DFT results

| Formula | Space group | System | Theory | Remark | Result |
|---|---|---|---|---|---|
| TiC | P-6m2 | - | PET-MAD-S 1.6 (machine-learned potential) | - | energy difference ΔE vs. the rock salt (B1) structure 710.2 meV per atom |
| TiLiCs2Cl6 | P-3m1 | - | GGA-PBEsol | - | maximum site-projected spin moment 0.826 Bohr magnetons |
| Cd2GeSiN4 | I-4 | - | r²SCAN | - | crystal density 6.361 g/cc; nearest-neighbor distance averaged over all atoms 1.896 angstrom; cell length a 4.872 angstrom; lattice constant c 8.393 angstrom; Cd-site bond length averaged over the 4 nearest neighbours 2.279 angstrom |
| Zn6S2SeTe3 | P3m1 | - | r²SCAN | - | cell length a 4.108 angstrom; lattice constant c 20.10 angstrom; crystal density 5.190 g/cc; nearest-neighbor distance averaged over all atoms 2.457 angstrom |
| Pt2LaCaSi4 | Amm2 | - | optB88-vdW | - | cell volume per atom 19.5 Å^3/atom |
| Al3BN3P | Cm | - | vdW-DF-C09 | - | DOS near EF (about ±0.2 eV) 0.029 states/eV per atom |
| SrPtZn4 | P-6m2 | - | HSE | - | theoretical bandgap energy 0.00 eV |
| AuRbF6 | R-3 | - | PBEsol+D3(BJ) | doubtful | electron effective mass 5.33 m_0 |
| Co4Fe5Si3 | Imm2 | - | SevenNet-0 (machine-learned potential) | - | heat of formation -0.40 eV per atom |
| Sc5P4S | I4/mmm | at 6 GPa | GGA-PBEsol | - | DOS near EF (about ±0.2 eV) 0.195 states/eV per atom |
| Y2SrS3 | Immm | - | rSCAN | - | DOS near EF (about ±0.2 eV) 0.348 states/eV per atom |
| Hf2Si | I4/mcm | - | r²SCAN | - | bulk elastic modulus 147 GPa |
| CoSr2O3Cl | P4/nmm | spins alternating (100) planes | r²SCAN | - | energy relative to the ferromagnetically initialized state 1.17 meV per Co atom |
| AlCo3Ni3Ru | R3m | - | SevenNet-0 (machine-learned potential) | - | heat of formation -0.08 eV per atom |
| Hg4BeSe3S2 | Imm2 | - | SG4 | - | cell volume per atom 24.7 Å^3/atom |
| CuLi4Cl5 | R3m | - | MGGAC | - | directional harmonic mean hole mass ⟨1/mh*⟩⁻¹ 2.241 m_0 |